{"formula": "ZrAgAl", "sg": "P31m", "xc": "HSE06 hybrid DFT", "DOS near E_F (about ±0.4 eV) [states/eV per atom]": 0.331}
{"formula": "Ag₃BiTe₄", "sg": "C2/m", "case": "neutral Ag-on-Te antisite defect (next to 5 Ag and 1 Bi), simulation box of 24 atoms", "xc": "r2SCAN meta-GGA", "DOS near E_F (about ±0.4 eV) [states/eV per atom]": 0.405}
{"formula": "AsLu₁₂PS₈", "sg": "Amm2", "xc": "HISS", "DOS near E_F (about ±0.4 eV) [states/eV per atom]": 0.388}
{"formula": "CCo₂MnSc", "sg": "P2/m", "xc": "HSE06 hybrid DFT", "DOS near E_F (about ±0.4 eV) [states/eV per atom]": 0.193, "spin polarization near the Fermi level [%]": 31.46, "max. atomic spin moment m_s [μ_B]": 3.130}
{"formula": "AuCNb₂", "sg": "R-3m", "case": "neutral missing Nb atom, simulation box of 28 atoms", "xc": "DFT (PBEsol)", "DOS near E_F (about ±0.4 eV) [states/eV per atom]": 0.523}
{"formula": "CuNiRu", "sg": "P3m1", "xc": "optB86b-vdW", "DOS near E_F (about ±0.4 eV) [states/eV per atom]": 1.209}
{"formula": "Ge₂PdRhSr", "sg": "P4/nmm", "xc": "SG4", "DOS near E_F (about ±0.4 eV) [states/eV per atom]": 0.448}
{"formula": "AgZr₃", "sg": "Pm-3n", "case": "Cu-for-Ag substitution, substitution level 1/8", "xc": "DFT-LDA", "DOS near E_F (about ±0.4 eV) [states/eV per atom]": 1.168}